Simulation summary

| Compound | Space group | System | Theory | Remark | Formation energy [eV] |
|---|---|---|---|---|---|
| ScHfIrPd | F-43m | neutral Hf-on-Pd antisite, 32-atom cell, from the pure elements | HSE | doubtful: it includes the strain energy of another functional's geometry | 3.7 |
| CaPd4Au8 | C2/m | neutral Ca-on-Pd antisite, 26-atom cell, from the pure elements | HSE | doubtful: it includes the strain energy of another functional's geometry | -0.5 |
| ordered Zr0.5Ti0.5N | I41/amd, tetragonal | point defect Va_N^{×}, 32-atom supercell, elemental reference states | PET-OMAD-S (machine-learned potential) | - | 2.9 |
| TiNbZn2 | P4/mmm | neutral Ti vacancy, 32-atom cell, from the pure elements | GGA-PBEsol | - | 2.6 |
| CrPt6Ni | P4/mmm, tetragonal | point defect Va_Pt^{×} (next to 4 Ni and 8 Pt), 32-atom supercell, elemental reference states | MS-B86bl | doubtful: it includes the strain energy of another functional's geometry | 2.3 |
| La9In3O2 | P-3m1, trigonal | point defect Va_La^{×} (13-fold site), 28-atom supercell, elemental reference states | GGA-PBEsol | - | 1.4 |
| Ti4Pt3NiGe4 | R3m | neutral Ti vacancy (site 3 of 4), 36-atom cell, from the pure elements | r²SCAN | - | 4.5 |
| Sc7GaN8 | C2/m | neutral N vacancy (site 3 of 4), 32-atom cell, from the pure elements | r2SCAN+D3(BJ)-ATM | - | 4.3 |
| Y2I3 | C2/m, monoclinic | point defect Va_Y^{×} (9-fold site), 30-atom cell, I-rich growth conditions | r²SCAN | doubtful: it includes the strain energy of another functional's geometry | -1.9 |
| In3AlN2P2 | Amm2 | neutral N vacancy (next to 4 In), 32-atom cell, from the pure elements | r²SCAN | - | 0.9 |
| Sr3Ru4Sn4 | I-42m, tetragonal | point defect Va_Sn^{×}, 33-atom supercell, elemental reference states | GAM | doubtful: it includes the strain energy of another functional's geometry | 2.3 |
| Pt5SiBi | P4/mmm, tetragonal | point defect Bi_Pt^{×} (11-fold site), 28-atom supercell, elemental reference states | GGA-PBEsol | - | 2.1 |
| CsClF2 | R-3m | neutral Cl vacancy, 32-atom cell, from the pure elements | r2SCAN+D4 | - | 2.3 |
| CsYCdBr6 | P312, trigonal | point defect Cs_i^{×}, 27-atom supercell, elemental reference states | LDA | doubtful: it includes the strain energy of another functional's geometry | -1.3 |
| ordered Sn0.5Ge0.5Se0.5Te0.5 | Pm, monoclinic | point defect Sn_Te^{×}, 32-atom supercell, elemental reference states | HSE | doubtful: it includes the strain energy of another functional's geometry | 1.4 |
| YMn2Ge2 | I4/mmm, tetragonal | point defect Ge_i^{×}, 25-atom supercell, elemental reference states | HSE | doubtful: it includes the strain energy of another functional's geometry | 4.2 |
| LaScNi2Ga2 | P-3m1 | neutral Ga-on-Sc antisite, 24-atom cell, from the pure elements | HSE | doubtful: it includes the strain energy of another functional's geometry | 0.8 |
| layered LiMoO2 | R-3m, rhombohedral | point defect Va_Li^{×}, 28-atom supercell, elemental reference states | GGA-PBEsol | doubtful: a reported test of magnetic order or of stability may not show what is said of it | 2.0 |
| WCu4 | Pm, monoclinic | point defect Va_Cu^{×} (next to 8 Cu and 2 W), 30-atom cell, Cu-rich growth conditions | r2SCAN+D3(BJ)-ATM | doubtful: it includes the strain energy of another functional's geometry | 0.6 |
| ordered Cs0.5K0.5CdP | P-3m1, trigonal | point defect Va_Cs^{×}, 24-atom supercell, elemental reference states | GGA-PBEsol | doubtful | 1.9 |
| Sr2Au6AgZn | C2/m, monoclinic | point defect Zn_i^{×}, 30-atom supercell, elemental reference states | HSE | doubtful: it includes the strain energy of another functional's geometry | -0.5 |
| Zr3TaWC5 | Cm | neutral Ta-on-Zr antisite (site 3 of 3), 30-atom cell, from the pure elements | r2SCAN+SOC | doubtful: it includes the strain energy of another functional's geometry | 0.6 |
| TlIO3 | R3m | neutral I vacancy, 45-atom cell, from the pure elements | HSE | doubtful: it includes the strain energy of another functional's geometry | 4.8 |
| MgZn5S5Se | Pm | neutral S vacancy (site 2 of 5), 24-atom cell, from the pure elements | GGA-PBEsol | - | 3.8 |
| ScZrBi | I4/mmm | neutral Bi vacancy, 30-atom cell, from the pure elements | LDA | - | 4.0 |
| Zr2FeSi2 | C2/m | neutral C interstitial, 30-atom cell, from the pure elements | r²SCAN | - | 0.9 |
| MgNi4Al8 | C2/m, monoclinic | point defect Ni_Al^{×} (10-fold site), 26-atom supercell, elemental reference states | HSE | doubtful: it includes the strain energy of another functional's geometry | -0.4 |
| Ba3Sc2Bi4 | C2/m, monoclinic | point defect Va_Bi^{×} (6-fold site), 27-atom supercell, elemental reference states | GGA-PBEsol | - | 1.9 |
| In5AsSb4 | Cm | neutral H interstitial, 30-atom cell, from the pure elements | r²SCAN | doubtful | 1.1 |
| ScTiIr | P31m, trigonal | point defect Va_Ir^{×} (9-fold site), 27-atom supercell, elemental reference states | rev-vdW-DF2 | doubtful: it includes the strain energy of another functional's geometry | 4.3 |
| SrAl3Si | I4mm, tetragonal | point defect Va_Sr^{×}, 45-atom supercell, elemental reference states | r2SCAN+SOC | doubtful: it includes the strain energy of another functional's geometry | 2.3 |
| ZrNbSb | I4/mmm | neutral Sb vacancy, 30-atom cell, from the pure elements | GGA-PBEsol | - | 4.1 |